When the reaction Ru(CH2C(CH)CH2)(CO)3* → Ru(CO)3* + CH2C(CH)CH2* on Ru(10-11) is calculated with r2SCAN+rVV10//rev-vdW-DF2 (remark: this method puts whole depositions too far uphill; a ligand is bound by another atom than usual), the reaction energy at infinite separation of the adsorbed species is -0.02 eV.
When the reaction HF* + O* → OH* + F* on Mo(111) is calculated with optB88-vdW//rev-vdW-DF2 (remark: not checked against measurements), the reaction energy at infinite separation of the adsorbed species is -1.00 eV.